First-principles data

* zinc-blende GaAs (F-43m), Ga on As's site next to S on As's site, charge -1, atom: Ga with 4 Ga at 2.35 to 2.37 Å, part of the defect: PBEsol ΔSCF on r²SCAN geometries (remark: such values missed their lab check, which had only other elements; one k-point can split like atoms by about 0.3 eV) Ga 2p core-level shift relative to the perfect crystal -1.72 eV
* gas-phase dissociative ionization e⁻ + WCl4(OiPr)2 → WCl3(OiPr)2 + Cl⁺ + 2 e⁻: ωB97M-V//ωB97X-D3(BJ) (remark: not checked against measurements) E_th (thermochemical, 0 K) 15.38 eV
* amorphous mixed oxide of indium, gallium and zinc in the atomic proportions 1:1:2, O atom (bonded to 1 Ga and 2 Zn; 3.31 Å from the defect) at an O vacancy (charge +2; the missing O was bonded to 2 Ga and 1 Zn; nearest metals Zn at 2.6 Å, Ga at 2.9 Å, Ga at 3.0 Å, Zn at 3.1 Å and Zn at 3.2 Å): HSE06 on r²SCAN geometries (remark: such values missed their lab check; a learned potential made the glass; includes a lasting rearrangement of the glass) ¹⁷O C_Q 4.60 MHz
* a Si vacancy near the interface of Si4O5N2 on Si(001), 2.1 Å into the Si from interface 1, at a site bonded to 4 Si: HISS (remark: one site in one model; a nearby site is lower; a lower state of another sort isn't counted; a broken-symmetry spin state; the same calculation in HSE06 missed its lab check) effective electron correlation energy, U_eff, of the defect in charge state +1 0.52 eV, effective electron correlation energy, U_eff, of the defect in charge state 0 0.67 eV, effective electron correlation energy, U_eff, of the defect in charge state -1 0.70 eV
* Ge(100)-(2×1):SH,H with one SH and one H per dimer and the SH groups aligned along one side of the row, reaction S-H* + TiCl4 → S-TiCl3* + HCl (first ligand exchange), 1.28 nm² supercell: transition-state theory on rev-vdW-DF2//r²SCAN+rVV10 (remark: r2SCAN+rVV10 missed its lab check on barriers) log10 r (r in s⁻¹ per free site), from the gas phase at 1 Torr and 100 °C -3.9, log10 r (r in s⁻¹ per free site), from the gas phase at 1 Torr and 200 °C -3.0, log10 r (r in s⁻¹ per free site), from the gas phase at 1 Torr and 300 °C -2.3, log10 r (r in s⁻¹ per free site), from the gas phase at 1 Torr and 400 °C -1.9, log10 k (s⁻¹) for barrier crossing from the adsorbed state, 100 °C 4.3, log10 k (s⁻¹) for barrier crossing from the adsorbed state, 200 °C 6.1
* oxygen vacancy near the interface of (0001)-oriented GaN with Al₂SiO₅, 0.8 Å into the amorphous Al2SiO5 from interface 1, the Ga face, (0001), of GaN against Al2SiO5, total charge 0, reaction: the O vacancy + H2 → 2 H on its cations: DFT-r2SCAN (remark: one path at one site in one model; the reactants have a lower arrangement; only H's modes are counted, with one too many at the saddle; not checked against measurements) ΔZPE of the forward barrier for H -0.069 eV, zero-point correction to the forward migration or reaction barrier for ²H -0.049 eV, zero-point shift of the backward barrier, protium -0.057 eV, ΔE_ZPE,rev (D) -0.041 eV, ZPE correction to the reaction energy (H) -0.012 eV, reaction ZPE change, products minus reactants, with D -0.008 eV
* Cl substituted for Si at the coincidence heterointerface between (110)-oriented tetragonal MoSi₂ and (110)-oriented bcc Ta, energetically preferred site, coverage of one solute per 1.06 nm², surface cells matched 3:7, misorientation 24.7°, Ta in-plane strains 1.4% and -3.1%: DFT-r2SCAN (remark: an idealized interface, with no sites tried inside the Ta) closest Cl-Ta separation at the solute atom 2.51 Å, closest Cl-Mo separation at the solute atom 2.53 Å, closest Cl-Si separation at the solute atom 2.62 Å, net atomic charge of the Cl solute (Bader) -0.79 e, atomic volume of the Cl solute (Voronoi) 15.2 Å^3
* a free-standing (001) film of 6 cation layers cut from tetragonal (P42/nmc) Hf0.5Zr0.5O2, indexed on a 3.6 × 3.6 × 5.2 Å cell, Hf and Zr in alternate planes, with 4 H2O taken up on each face per 26 Å² cell: r²SCAN+rVV10 (remark: not checked against measurements; it may have no barrier to the lower form; some molecules are loosely bound and turn easily; sensitive to the arrangement of H; only metastable) mean cation–O bond length for 2-coordinate O on the higher-vacuum-level side 2.02 Å, average Bader charge of O bonded to 2 cations at the surface with the higher vacuum level -1.27 e, mean cation–O bond length for 4-coordinate O on the higher-vacuum-level side 2.22 Å, average Bader charge of O bonded to 4 cations at the surface with the higher vacuum level -1.33 e, average bond length of OH bonded to 2 cations on the surface with the higher vacuum level 2.24 Å, average Bader charge q(OH) at sites with 2 nearest-neighbour cations on the face of higher vacuum level -0.70 e
* m-zirconium oxide, interstitial C (Cᵢ), μ_tot(q = -3) = 1 μB, μ_tot(q = -4) = 0 μB, q = -4 in a metastable atomic configuration: DFT-r2SCAN (remark: one charge is never the lowest (negative U); the same atoms are lower as another defect; the host also self-traps holes; such values missed their lab check) emission FWHM at 0 K for hole capture in charge state -4 0.46 eV
* sphalerite-type cadmium(II) telluride, Te-site P (P_Te), most stable configuration of each charge state: DFT-r2SCAN (remark: not checked against measurements) diagonal component of the isotropic elastic dipole tensor, P_11 = P_22 = P_33 (charge state -1, E_F at VBM, positive for lattice expansion) -6.0 eV
* borophosphosilicate glass with three B and two P to 14 Si (modelled as Si28B6P4O75), reaction P=O + HCl → P(Cl)-OH of one molecule with one P=O bond, at one 1.46 Å bond picked as typical, with the attacked P bonded to 4 O, and the double bond's O to 1 P: PBE0-D3(BJ) on r²SCAN+rVV10 geometries (remark: the glass is a bond-switching model; the molecule splits at another bond first) calculated supercell band gap at Γ in the product state 7.58 eV
* gaseous Cr(CO)4(CNMe), name: tetracarbonyl(methyl isocyanide)chromium: B2GP-PLYP-D3(BJ)//ωB97X-D3(BJ) (remark: not checked against measurements; the double hybrid and the other functionals disagree; a ground state's spin is unsure; spin-contaminated; this method's vertical and adiabatic electronic energies are in an impossible order, so at least one is poor) adiabatic ionization energy (AIE) 8.43 eV
* HfSiO4 (I41/amd), B on Si's site next to Si on Hf's site, charge -2, spin 1/2, about Cs symmetry: r²SCAN on HSE06 geometries total spin-up minus spin-down population of the B atoms 0.00 electrons, total spin-up minus spin-down population of the Hf atoms 0.01 electrons, total spin-up minus spin-down population of the O atoms 0.35 electrons, total spin-up minus spin-down population of the Si atoms 0.64 electrons
* amorphous In-Ga-Zn oxide (In:Ga:Zn = 1:3:2), O atom (bonded to 2 Ga and 1 Zn; 3.66 Å from the defect) at an O vacancy holding two H (charge +2; as one H on metal and a hydroxyl; the missing O was bonded to 2 Ga and 2 Zn; nearest metals Zn at 1.5 Å, Ga at 1.9 Å, Zn at 2.2 Å, Ga at 2.3 Å and Ga at 3.3 Å): DFT-r2SCAN (remark: such values missed their lab check; a learned potential made the glass) ¹⁷O C_Q 4.58 MHz, EFG asymmetry parameter η 0.30
* reaction IrCp(CO)2* → IrCp(CO)* + CO* on Ir(111) precovered with 5.6 CO per nm², supercell area of 1.61 nm²: harmonic transition-state theory on optB88-vdW//rev-vdW-DF2 (remark: the same calculation in rev-vdW-DF2 missed its lab check on clean surfaces' barriers; may be too fast, as any rise to the separated fragments isn't counted) log10(reaction probability per collision from the gas) at 300 °C, site blocking by the layer ignored 0.0
* otherwise H-terminated Si(110), band of the bend of SiH bonded to Ge and two Si (2 modes per cell) beside the reacting site before the step SiH4(g) → SiH3* + H* (at two bonded surface atoms (bare Ge and bare Ge)), 1.3 nm² surface cell: DFT-PBEsol ω_harm (intensity-weighted mean) 583 cm-1
* a-InGaZnO₄ (low density, 5.53 g/cc), In atom (neighbours O at 2.12, 2.16, 2.24 and 2.42 Å; nearest metal Zn at 3.14 Å; 2.63 Å from the defect) with the most spin in its sphere at an O vacancy holding one H (charge 0; as H on metal; the missing O was bonded to 1 In, 1 Ga and 1 Zn; nearest metals Ga at 1.7 Å, Zn at 2.2 Å, In at 2.6 Å, Zn at 3.1 Å and Zn at 3.5 Å): HSE06 on r²SCAN geometries (remark: a learned potential made the glass; this form is never the stable one in HSE06) atomic s spin population ρ_s in the PAW sphere 0.232 electrons, α minus β p-electron population in the atom's PAW sphere 0.087 electrons, d contribution to the atomic spin moment inside the PAW sphere -0.002 electrons
* α-cristobalite SiO₂(101) with a single-silanol density of 4.9 nm⁻², reaction O-Ge(OEt)3* + Se(SiMe3)2 → O-Ge(OEt)2(Se(SiMe3))* + SiMe3(OEt) (ligand swap with a co-reactant; following O-H* + Ge(OEt)4 → O-Ge(OEt)3* + EtOH; the grafted Ge is bonded to one O of the surface), cell area 1.63 nm²: r²SCAN+rVV10 ZPE correction to the activation energy relative to the adsorbed state -0.03 eV, ZPE contribution to the barrier height measured from the separated reactants -0.03 eV, ΔZPE_ads (pre-reaction state) 0.00 eV, zero-point energy correction to the reaction energy (separated reactants to separated products) 0.00 eV
* amorphous HfO₂ film on amorphous InGa₃Zn₂O₈, Sn on Ga's site with added H (charge +2; 2.3 Å into the amorphous InGa3Zn2O8 from the interface; nearest its centre are O at 1.3 Å, O at 1.8 Å and O at 2.2 Å) in a stack: PBEsol on HSE06 geometries (remark: atoms' shifts narrowly missed their lab check; one small model of the interface; includes a wider rearrangement of the stack; atoms move off their sites) defect-induced initial-state O 1s core-level shift for one atom 2.4 Å from the defect center -0.27 eV, defect-induced initial-state O 1s core-level shift for one atom 3.4 Å from the defect center 0.26 eV, defect-induced initial-state Ga 2p core-level shift for one atom 3.4 Å from the defect center -0.02 eV, defect-induced initial-state In 3d core-level shift for one atom 3.6 Å from the defect center 0.10 eV, defect-induced initial-state O 1s core-level shift for one atom 3.6 Å from the defect center 0.01 eV, defect-induced initial-state O 1s core-level shift for one atom 3.7 Å from the defect center 0.22 eV
* amorphous In-Ga-O with In:Ga = 1:1, O atom (bonded to 2 In and 1 Ga; 3.93 Å from the defect) at interstitial H (charge -1; as H on metal; nearest metals In at 1.8 Å, Ga at 2.9 Å, Ga at 3.0 Å, Ga at 3.2 Å and Ga at 3.3 Å): LAK on r²SCAN geometries (remark: such values missed their lab check; a learned potential made the glass; usually not the lowest form at this charge) ¹⁷O C_Q 2.63 MHz
* gaseous Al(OH2), name: aquaaluminium: G0W0@ωB97X-D3(BJ)//ωB97X-D3(BJ) (remark: not checked against measurements; a structure keeps a stray imaginary mode) ionization energy of occupied level 1, counted from the highest, degenerate levels grouped 5.2 eV, ionization energy of occupied level 2, counted from the highest, degenerate levels grouped 8.7 eV, ionization energy of occupied level 3, counted from the highest, degenerate levels grouped 9.7 eV, ionization energy of occupied level 4, counted from the highest, degenerate levels grouped 14.3 eV, ionization energy of occupied level 5, counted from the highest, degenerate levels grouped 17.2 eV, ionization energy of occupied level 6, counted from the highest, degenerate levels grouped 20.7 eV
* zinc telluride (F4̄3m, No. 216), Na interstitial at the Te-core 30° Shockley partial dislocation, dislocation with b = 1/6⟨112⟩ and u = ⟨110⟩ on the (111) slip plane, lowest-energy core found, one defect per 17.3 Å of dislocation: dielectric-dependent r²SCAN hybrid on r²SCAN geometries (remark: the same calculation in r2SCAN missed its lab check in Si; includes the potential of a charged line, which depends on the cell) E_b to the dislocation (q = +1, E_b > 0 attractive) 0.97 eV
* ligand-exchange pathway from WH₂(O)Cl₂ + BH₃ to WH₃(O)Cl + BH₂Cl in the gas phase: CCSD(T)//ωB97X-D3(BJ) (remark: not checked against measurements) reaction enthalpy ΔH_r (298 K) 1.9 kJ/mol
* SiH₃CH₃(ads) → SiH₂CH₃(ads) + H(ads) on MoSi₂(112) (tetragonal, Si termination, F precoverage 16.9 nm⁻²), supercell area of 1.24 nm²: harmonic transition-state theory on r²SCAN+rVV10//rev-vdW-DF2 (remark: the same calculation in rev-vdW-DF2 missed its lab check on clean surfaces' barriers; the surface itself rearranges; the layer has a lower arrangement that the search missed; the layer rearranges into a higher form than its reference, and a lower one may exist; may include a further rebuilding of the surface; only an estimate, as no saddle converged) log10 of the forward rate constant in s⁻¹ at 200 °C -4.5, log10 of the forward rate constant in s⁻¹ at 300 °C -1.8, log10 of the forward rate constant in s⁻¹ at 400 °C 0.1